lutetium nickel borocarbide(100) slab in I4/mmm, 6.9 Å film by DFT (PBE) => vacuum work function 4.17 eV
Ge9Si in Cm, neutral Si interstitial, 30-atom cell by HSE06 hybrid DFT => calculated HOMO-LUMO energy gap ΔEHL 0.000 eV
CdZnTe2 in R3m, Sb replacing Te (next to 3 Cd and 1 Zn), 1 in 14 by DFT (PBE) => substitution energy 1.58 eV
Sc2TiSiO7(010) slab in Cm, 13.0 Å film by rigid-ion Morse (force field) => γ_surf 1.51 J/m^2
HfZrSe6 in Pm by PBE+D3(BJ) => unit-cell parameter a 5.328 Å, b-axis length 3.699 Å, lattice parameter c 9.330 Å, density 6.767 g/cm^3, mean nearest-neighbor separation 2.569 Å, lattice angle β of the conventional cell 97.08 degrees
zinc-blende indium monoantimonide(110) slab in F-43m, 14.1 Å film by PET-MAD-S 1.6 (machine-learned potential) => γ_surf 0.47 J/m^2
Mg2SnGeO6 in R3, neutral Ge vacancy, 40-atom cell, from the pure elements by MACE-MPA-0 (machine-learned potential) => defect formation enthalpy ΔHf 9.94 eV
Ruddlesden-Popper dibarium stannate(001) slab, 13.2 Å film by RPBE (remark: doubtful: it includes the strain energy of another functional's geometry) => γ_surf 0.40 J/m^2
InGaSe2, Zn replacing In in a sheet, 1 in 8 by r2SCAN meta-GGA => substitution energy 0.83 eV
LaYO3 in P3m1, (11-20) surface, 3.8 Å film by DFT (PBE) => electron affinity 1.42 eV
Ti2InN MAX phase by WC => DOS within ~0.4 eV of EF 0.509 states/eV per atom
Si5C3Ge2 in Cm, P substituting for Si (site 5 of 5), 1 in 15 by r2SCAN meta-GGA => unit-cell parameter a 11.48 Å, b-axis length 3.349 Å, lattice parameter c 8.341 Å, mean shortest interatomic distance from the doping site 1.832 Å, change in cell volume per atom -0.279 %